Simulation summary

Crystal	System	Theory	Remark	Lowest-lying phonon scattering resonance frequency, phase-shift derived, sharp or broad [THz]
4H-CSi	carbon-site cobalt (CoC), 4H polytype, Co displaced from the quasi-cubic C site into a vacancy-interstitial-like configuration, q = -1	PBEsol (partly with r²SCAN force constants) + T-matrix	not checked against measurements; the defect's scattering is probably a little low; a charged defect's resonance can depend on the cell's size; from a small supercell, whose images affect the defect strongly	4.6
GaN	nitrogen-site hydrogen (HN), neutral, H relaxed off-center, resembling a vacancy-interstitial pair	HSE06 (partly with r²SCAN force constants) + T-matrix	not checked against measurements; from a small supercell, whose images affect the defect strongly	2.8